Calculated properties

At the PBE+U level, Li$_{4}$Cr$_{3}$MnO$_{8}$ [P$\bar{1}$] shows a net moment of 0.06 μB per atom.
At the DFT-r2SCAN level, K$_{2}$NiFeF$_{7}$ [Imma] shows a net moment of 0.27 μB per atom.